Simulation summary

formula  symmetry  system  theory  remark  net spin on all the Ca atoms [electrons]  net spin on all the Hf atoms [electrons]  net spin on all the O atoms [electrons]  net spin on all the W atoms [electrons]
monoclinic HfO2  P21/c  Ca on Hf's site next to W on Hf's site, charge +1, spin 1/2, about C1 symmetry  DD-PBE0 on HSE06 geometries  this charge is never the stable one  0.00  -0.03  1.03  0.00